Simulation summary

Cs3La2PuTe6 (C2/m) by r2SCAN+rVV10 -> 5f-projected electron count per Pu site in the occupied bands 5.3, occupied Pu 5f band centre relative to the VBM -0.64 eV, 5s-projected electron count per Te site in the occupied bands 1.7, occupied Te 5s band centre relative to the VBM -10.13 eV, 5p-projected electron count per Te site in the occupied bands 4.8, occupied Te 5p band centre relative to the VBM -1.61 eV